Simulation summary

SiO2/Si(001) interface, Si atom (bonded to 1 O at 1.64 Å and 3 Si at 2.40 to 2.58 Å; 1.3 Å from the defect's centre; 0.6 Å into the Si from the interface) at an O vacancy (charge 0; 0.3 Å into the Si from the interface) in a stack / r²SCAN ΔSCF on HSE06 geometries (remark: atoms' shifts narrowly missed their lab check; one small model of the interface; the frozen core made Si's shifts 12% too large in test molecules) / core-level Si 2p binding-energy shift (relative to the mean line inside the Si without the defect): 1.16 eV
nitrided SiO2/4H-SiC (polar faces), Si atom (bonded to 3 O at 1.61 to 1.65 Å and 1 Si at 2.53 Å; 1.4 Å from the defect's centre; 4.7 Å into the amorphous SiO2 from the interface at the Si face (0001) of 4H-SiC) at an O vacancy (charge 0; 5.4 Å into the amorphous SiO2 from the interface at the Si face (0001) of 4H-SiC) in a stack / HSE06 ΔSCF (remark: atoms' shifts narrowly missed their lab check; one small model of the interface; the frozen core made Si's shifts 12% too large in test molecules; includes this model's interface dipole) / core-level Si 2p binding-energy shift (relative to the mean line inside the 4H-SiC without the defect): 2.04 eV
Si3N4/GaN(1-100), Si atom (bonded to 4 N at 1.69 to 1.77 Å; 5.4 Å into the amorphous Si3N4 from the interface) in a stack / r²SCAN ΔSCF on HSE06 geometries (remark: atoms' shifts narrowly missed their lab check; one small model of the interface; the frozen core made Si's shifts 12% too large in test molecules) / core-level Si 2p binding-energy shift (relative to the mean line inside the amorphous Si3N4): 0.05 eV
aluminum-doped HfO2/SiO2 on (001) silicon, Si atom (bonded to 1 H at 1.48 Å, 1 O at 1.64 Å and 2 Si at 2.33 Å; 0.6 Å into the Si from the Si/SiO2 interface at the channel's upper face) in a stack / HSE06 ΔSCF (remark: atoms' shifts narrowly missed their lab check; one small model of the interface; the frozen core made Si's shifts 12% too large in test molecules) / core-level Si 2p binding-energy shift (relative to the mean line inside the Si): 0.88 eV
diamond cubic Si, Ni_i-C_Si associate, charge 0, atom: Si with 1 C at 2.00 Å, 1 Ni at 2.26 Å and 3 Si at 2.39 to 2.49 Å, 2.0 Å from the defect / HSE06 ΔSCF on r²SCAN geometries (remark: such values missed their lab check; one k-point can split like atoms by about 0.3 eV; the frozen core may make Si's shifts 10 to 20% too large) / core-level Si 2p binding-energy shift (relative to the perfect crystal): 0.64 eV
Si3N4 on Si(001), Si atom (bonded to 1 H at 1.48 Å and 3 Si at 2.31 to 2.34 Å; bonded to the added H; 5.4 Å into the Si from the interface) at a Si vacancy with added 2 H (charge -1; spin moment 1 μB; 4.3 Å into the Si from the interface) in a stack / HSE06 ΔSCF (remark: atoms' shifts narrowly missed their lab check; one small model of the interface; the mean of any spin-split line; the frozen core made Si's shifts 12% too large in test molecules) / core-level Si 2p binding-energy shift (relative to the mean line inside the Si without the defect): -0.45 eV
4H-SiC (space group P63mc), B on C's site next to a vacancy of Si, 4H polytype, charge -3, on the Si site with 4 C at 1.88 to 1.89 Å and the C site with 4 Si at 1.88 to 1.90 Å, atom: Si with 3 C at 1.87 to 1.91 Å and 1 B at 1.95 Å, 1.9 Å from the defect / HSE06 ΔSCF on r²SCAN geometries (remark: such values missed their lab check; the frozen core may make Si's shifts 10 to 20% too large) / core-level Si 2p binding-energy shift (relative to the same site in the perfect crystal): -1.65 eV / core-level Si 2p binding-energy shift (relative to the mean over Si's sites in the perfect crystal): -1.63 eV
Si2N2O on Si(001), Si atom (bonded to 2 N at 1.73 to 1.78 Å and 2 Si at 2.27 to 2.45 Å; 0.3 Å into the amorphous Si2N2O from the interface) in a stack / HSE06 ΔSCF (remark: atoms' shifts narrowly missed their lab check; one small model of the interface; the frozen core made Si's shifts 12% too large in test molecules; includes this model's interface dipole) / core-level Si 2p binding-energy shift (relative to the mean line inside the Si): 0.98 eV